## CoAl in Pm-3m, on the lattice of IrAl
optB86b-vdW results
magnetic moment: 0.03 Bohr magnetons per atom

## hexagonal nickel antimonide in P63/mmc, on the lattice of NiAs
DFT-r2SCAN results
magnetic moment: 0.00 Bohr magnetons per atom

## NiCu in R-3m, on the lattice of PtCu
DFT (LDA) results
remark: doubtful
magnetic moment: 0.14 Bohr magnetons per atom

## RuCu2 in I4/mmm, on the lattice of RuAl2
DFT-PBEsol results
magnetic moment: 0.47 Bohr magnetons per atom

## tetragonal Al2NiRh in P4/mmm, on the lattice of TiRhAl2
DFT-PBEsol results
magnetic moment: 0.00 Bohr magnetons per atom

## tetragonal Ge2HfV in P4/mmm
DFT-PBEsol results
remark: not the ground state
magnetic moment: 0.15 Bohr magnetons per atom

## VFeSb in F-43m, on the lattice of NbFeSb
DFT (LDA) results
magnetic moment: 0.00 Bohr magnetons per atom

## cubic BiNiSc in F-43m, on the lattice of YNiBi
DFT (LDA) results
magnetic moment: 0.00 Bohr magnetons per atom

## tetragonal AgIr in P4/mmm
vdW-DF-cx results
magnetic moment: 0.11 Bohr magnetons per atom

## rhombohedral NaSe2Ti in R-3m
DFT-PBE results
magnetic moment: 0.25 Bohr magnetons per atom

## HfNiGe in F-43m, on the lattice of HfNiSn
DFT-PBEsol results
magnetic moment: 0.00 Bohr magnetons per atom

## trigonal CNV2 in P3m1, on the lattice of Nb2CN
optB88-vdW results
magnetic moment: 0.70 Bohr magnetons per atom

## cubic BMgNi3 in Pm-3m, on the lattice of MgCNi3
DFT-PBEsol results
magnetic moment: 0.00 Bohr magnetons per atom

## cubic cobalt monogermanide in Pm-3m
AM05 results
magnetic moment: 0.31 Bohr magnetons per atom

## cubic vanadium dichloride in Fm-3m
DFT-PBEsol results
magnetic moment: 1.00 Bohr magnetons per atom

## cubic potassium vanadium trifluoride in Pm-3m, on the lattice of KMgF3
PBE+U results
magnetic moment: 0.60 Bohr magnetons per atom

## hexagonal MgTi2 in P63/mmc, on the lattice of Ti2Ga
DFT-PBE results
remark: doubtful
magnetic moment: 0.16 Bohr magnetons per atom

## TiRuCN in P4/mmm
DFT-PBEsol results
magnetic moment: 0.05 Bohr magnetons per atom

## cubic CoRuSi in F-43m
DFT-PBEsol results
magnetic moment: 0.47 Bohr magnetons per atom

## trigonal AlAsNV in P3m1
DFT-HSE06 results
magnetic moment: 0.54 Bohr magnetons per atom

## cubic CoCuGa2 in Fm-3m, on the lattice of CoCuAl2
DFT-PBE results
magnetic moment: 0.00 Bohr magnetons per atom

## rhombohedral CNTi3 in R3m
PW91 results
magnetic moment: 0.00 Bohr magnetons per atom

## tetragonal Al3CoNiPt in P4mm, on the lattice of IrPtNiAl3
DFT-PBEsol results
magnetic moment: 0.06 Bohr magnetons per atom

## NiAs in P63/mmc, on the lattice of NiSb
DFT-PBE results
magnetic moment: 0.00 Bohr magnetons per atom

## rhombohedral HfN2V in R3m
DFT-r2SCAN results
magnetic moment: 0.37 Bohr magnetons per atom

## tetragonal Co2MoRu in P4/mmm, on the lattice of TaRuCo2
DFT-r2SCAN results
magnetic moment: 0.42 Bohr magnetons per atom

## TiTaCu2 in P4/mmm, on the lattice of TiTaRu2
DFT (LDA) results
magnetic moment: 0.05 Bohr magnetons per atom

## VH2 in Fm-3m, on the lattice of NbH2
revPBE results
magnetic moment: 0.00 Bohr magnetons per atom

## tetragonal AgCuTiW in P4mm
DFT-PBEsol results
remark: doubtful
magnetic moment: 0.05 Bohr magnetons per atom

## cubic F6FeMg2 in Fm-3m
DFT-r2SCAN results
magnetic moment: 0.49 Bohr magnetons per atom

## VAlN2 in P-4m2
DFT-r2SCAN results
magnetic moment: 0.50 Bohr magnetons per atom

## NiGa in Pm-3m, on the lattice of RuGa
DFT-PBEsol results
magnetic moment: 0.00 Bohr magnetons per atom